Simulation summary

| crystal | symmetry | case | functional | remark | result |
|---|---|---|---|---|---|
| TiTaN₂ | I4₁/amd | interstitial beryllium atom (Beᵢ), an ordered alloy | optB86b-vdW on r2SCAN geometries | not checked against measurements | Be defect formation energy (reference: elemental bulk Be) 3.78 eV |
| amorphous In-Zn oxide (In:Zn = 2:1) | - | In atom (bonded to 5 O and 1 H; to 5 O without the defect; 2.22 Å from the defect) at interstitial H (charge -1; as H on metal; nearest metals In at 1.9 Å, In at 2.0 Å, In at 2.2 Å, In at 3.0 Å and Zn at 3.3 Å) | r2SCAN | not checked against measurements; a learned potential made the glass; usually not the lowest form at this charge; includes a lasting rearrangement of the glass; without the cell's charged background, about 0.2 eV higher per unit of positive charge; with the core hole its sign may differ | initial-state In 1s binding energy relative to the average for indium in the defect-free film -0.16 eV; change in the atom's initial-state In 1s binding energy on introducing the defect -0.18 eV |
| unmodified tantalum (110) | - | ordered monolayer of the phosphonic acid C8H19O3P (R-PO(OH)2 → RPO3* + H2, R = octyl), 3.72 molecules per nm², 2 per cell | r2SCAN+rVV10 on rev-vdW-DF2 geometries | not checked against measurements | reaction energy per molecule relative to the uncoated surface and gas-phase molecules (negative = favorable) -5.00 eV; Φ_bare 5.01 eV |
| pristine RuO₂(110) surface | - | reaction N2H4 → NHNH2* + H* (dissociative adsorption), 1.18 nm² cell | RPBE//r2SCAN+rVV10 | r2SCAN+rVV10 missed its lab check on barriers; its electronic state is in doubt; r2SCAN+rVV10's magnetism here may be an artefact | E_a from the adsorbed state 0.40 eV; E_TS relative to separated reactants -0.94 eV; reverse activation energy 0.24 eV |
| reaction Sc(Me-amd)Cp2(g) + SiH3CH3(g) → ScSi(s) + 5/2 CpH(g) + 3/2 HCN(g) + 9/4 H2(g) + 1/4 N2(g) + CH4(g) | - | Me-amd: N,N'-dimethylacetamidinate | ωB97M-V with measured sublimation enthalpies and rev-vdW-DF2's formation energy of the solid | this method missed its lab check | change in enthalpy on reaction, ΔH, at 298 K 5.00 eV |
| hydroxylated β-Ga₂O₃(010) slab with a terminal OH density of 5.8 nm⁻² and a bridging OH density of 5.8 nm⁻² | - | etch step *Ga + *OH + HF(g) + HF(g) → *Ga-F + HF(g) + H2O(g) (HF turning OH into H2O, with a second HF as the proton's relay), 1.37 nm² cell | r2SCAN+rVV10 | the saddle covers only a later part of the step | zero-point correction to the activation barrier (from the start of the path) -0.02 eV; vibrational zero-point correction to the saddle-point energy relative to the infinitely separated reactants 0.19 eV |
| reaction CH3* → CH2* + H* on Si-terminated NiSi2(111) precovered with 5.2 CH3 per nm² | - | 1.15 nm² cell | RPBE//rev-vdW-DF2 | not checked against measurements | reaction energy for separately adsorbed reactants and products 0.97 eV |
| m-hafnium(IV) oxide | - | defect pair of a substitutional niobium impurity at the hafnium site and a substitutional tin impurity at the hafnium site (Nb(Hf)–Sn(Hf)), charge +1, atom: Nb with 7 O at 1.93 to 2.27 Å, part of the defect | r2SCAN | - | Nb Bader charge q (ground state) 2.83 e |
| zinc monoxide (ZnO) | - | substitutional iridium impurity at the zinc site (Ir(Zn)), charge 0, spin 3/2, about C3v symmetry, nucleus: Zn with 4 O at 1.96 to 1.98 Å, 3.26 Å from the atom with the most spin, mean of 6 alike | PBEsol on HSE06 geometries | the isotropic part lacks core polarization | ⁶⁷Zn isotropic hyperfine interaction A_iso -0.38 MHz; ⁶⁷Zn dipolar hyperfine coupling T (A∥ = a_iso + 2T) -0.28 MHz |
| outward diffusion of B at the Mo(111) surface | - | 1.9 B atoms/nm², from its most stable site 2.15 to 4.3 Å deep to that up to 2.15 Å deep | RPBE on rescaled rev-vdW-DF2 geometries | not checked against measurements | overall energy barrier without zero-point correction 1.50 eV |
| α-cristobalite SiO₂(101) at a hydroxyl coverage of 4.9 nm⁻² (one OH per silanol Si) | - | reaction O-AlMe(OiPr)* + N2H4 → O-Al(OiPr)(NHNH2)* + CH4 (co-reactant's ligand exchange; following O-H* + AlMe2(OiPr) → O-AlMe(OiPr)* + CH4; the grafted Al is bonded to one O and one OH of the surface), 1.63 nm² cell | HSE06-D3(BJ)//r2SCAN+rVV10 | r2SCAN+rVV10 missed its lab check on barriers | activation energy E_a measured from the adsorbed state 1.53 eV; TS energy relative to isolated reactants 0.57 eV; reverse energy barrier from the product state before desorption 1.36 eV |
| elementary step SiF₂CH₃* → SiFCH₃* + F* on the Si-terminated (210) surface of HfSi (cell with b < c < a) | - | - | rev-vdW-DF2 | - | r(Si···F) of the scissile bond in the transition structure 2.37 Å; rigid-slab imaginary frequency at the first-order saddle point, given as a positive number 145 cm^-1; Bader charge on the adsorbate in the transition state (net) -0.87 e; zero-point vibrational energy correction to the forward reaction barrier -0.02 eV |
| the aqueous cleavage of the Si-C bond of SiF3-CF3 (a cluster model of a low-k film, as made or after a plasma) by HF | - | 3 further explicit waters, etchant at 1 mol/L, associative path | ωB97M-V/C-PCM//B3LYP-D4 | this method missed its lab check; no saddle was found, so a constrained structure stands in for it; in ωB97M-V/SMD it lies below a neighboring minimum, so is no barrier from that side | Gibbs free energy of the first transition state (Si-F bond formation and 2 H transfers) relative to the separated reactants at 25 °C 35.8 kJ/mol |
| amorphous Ta2O5 with 4.7 OH per nm² | - | C atom (in C4H10AlO; bonded to 3 H and Al) of the adsorbed product of the step O-H* + AlMe2(OiPr) → O-AlMe(OiPr)* + CH4, coverage 0.79 per nm² | PBEsol ΔSCF on r2SCAN+rVV10 geometries | its lab check passed, but had no case like this; one small patch, and a learned potential made the glass; the surface is metastable, as it has a lower form; the product may have lower forms | C 1s core-level binding energy (CLBE, from the surface's pre-adsorption vacuum level, aligned to one measured peak) 288.00 eV |
| monoclinic zirconium(IV) oxide | P2₁/c | defect pair of a substitutional carbon impurity at the oxygen site and a substitutional strontium impurity at the zirconium site (C(O)–Sr(Zr)), charge +2, on the O site with 3 Zr at 2.05 to 2.16 Å, atom: Sr with 6 O at 2.34 to 2.48 Å and 1 C at 2.95 Å, part of the defect | r2SCAN | - | Sr Bader charge q (ground state) 1.58 e |
| molybdenum vacancy near the interface of amorphous HfO₂ on monolayer MoS₂ | - | 3.1 Å into the monolayer MoS2 from interface 2, at a site bonded to 6 S | r2SCAN+rVV10 | one site in one model; not converged with the cell's size; a broken-symmetry spin state; the same calculation in HSE06 missed its lab check | Fermi level at the +4/+3 charge-state crossover, relative to the monolayer MoS₂ VBM 0.10 eV; Fermi level at the +3/+2 charge-state crossover, relative to the monolayer MoS₂ VBM 0.32 eV |
| amorphous phase of HfSiO₄ | - | reaction Si-O + HCl → Si-Cl + H-O of one molecule with one Si-O bond, at one 1.62 Å bond picked as typical, with the attacked Si bonded to 4 O, and the leaving O to 2 Si at an angle of 138° to the bond | transition-state theory on r2SCAN+rVV10 | not checked against measurements; a learned potential made the glass; other bonds change too; may be several orders of magnitude too high; the search is unsure in glasses with a metal; includes the molecule's move from another atom, where it may react more easily; rough, as the saddle's unstable mode wasn't resolved; the attacked bond doesn't fully break; no tunnelling or back reaction | log10 of the first-order rate constant in s⁻¹ at 25 °C for a molecule adjacent to the bond -3.0 |
| layered hexagonal (held flat) AlN with Ca on 8.33% of the cation sites and Hf on 8.33% of the cation sites | - | clamped to the wurtzite phase's (0001) plane at -3% biaxial strain, one quasi-random Al40Ca4Hf4N48 cell | r2SCAN+rVV10 | - | cell volume normalized per cation site 20.66 Å³; unit-cell c/a ratio 1.591; mean in-plane stress (tensile positive) -39.4 GPa |
| Ir(CH2CHCHCH2)Cp adsorbed on Ir(111) precovered with 7.4 O per nm² | - | 1.61 nm² cell | rev-vdW-DF2 | this method missed its lab check on clean surfaces | formation energy (against Ir(CH2CHCHCH2)Cp(g)) -1.13 eV; E_ads − E_ads(clean surface), positive if weaker -0.12 eV |
| ordered Mg₀.₅Zn₀.₅Se | P4̄m2 | interstitial cobalt atom (Coᵢ), an ordered alloy, in the growth that favours it most, with chemical potentials relative to the elements of 0 eV for Co | r2SCAN+rVV10 with HSE06 band edges | a lower state may be missing; not checked against measurements | defect formation energy ΔH_D,q (q = +2, E_F = E_V) -0.67 eV; defect formation energy ΔH_D,q (q = +1, E_F = E_V) 0.23 eV; defect formation energy ΔH_D,q (q = 0, E_F = E_V) 2.92 eV; defect formation energy ΔH_D,q (q = -1, E_F = E_V) 6.17 eV; defect formation energy ΔH_D,q (q = -2, E_F = E_V) 9.71 eV; formation energy with the Fermi level at midgap 1.70 eV |
| gas-phase proton-transfer reaction SiBrI₃ + HI → SiI₄ + HBr | - | - | CCSD(T)//ωB97X-D3(BJ) | - | reaction enthalpy ΔH_r (298 K) 6.8 kJ/mol |
| Zr in place of one Rh atom in the top plane of the stepped Rh(211) surface | - | - | RPBE on rescaled rev-vdW-DF2 geometries | the same calculation in rev-vdW-DF2 missed its lab check on pure metals | substitutional energy of Zr at the Rh site (μ_Zr and μ_Rh from the pure solids) -2.33 eV; segregation energy E_seg with respect to the same type of site at a depth of 4.5 Å (negative if this site is favoured) -0.40 eV |
| β-Si3N4(0001) with 6.0 F and 6.0 NH per nm² | - | etch step (*N)2(*NH)SiF + COF2(g) → (*N)2SiF2 + *NH(COF) (COF2 breaking the Si-N back bond (to *NH)), 1.50 nm² cell | transition-state theory on RPBE//r2SCAN+rVV10 | r2SCAN+rVV10 missed its lab check on barriers | log10(r/s⁻¹) for barrier crossing per vacant site from the gas at 1 Torr and 25 °C -56.7; log10(r/s⁻¹) for barrier crossing per vacant site from the gas at 1 Torr and 250 °C -32.5; log10(r/s⁻¹) for barrier crossing per vacant site from the gas at 1 Torr and 600 °C -19.4 |
| Sn–O bond cleavage in Sn(OH)F₂-OSn(OH)₃ (a cluster model of SnO₂) by HF₂⁻ in aqueous solution | - | 3 further explicit waters, etchant at 1 mol/L, a path on which the metal first binds the new group | LC-ωPBE-D3(BJ)/SMD//B3LYP-D4 | this method missed its lab check; the change with temperature is unreliable; the metal has fewer neighbors than in many solids, so may react far more easily than its film; the metal may hold too few waters; ωB97M-V's barriers on metals are below measured ones; forms with a further bridge, which can be much lower, were left out | lg(k/s⁻¹) per bond from Eyring theory at 80 °C and c(etchant) = 1 mol/L 0.2 |